- MgZn3Po4 (space group P-43m, No. 215): HSE06 with spin-orbit coupling SOC-induced band gap narrowing (HSE06) 0.80 eV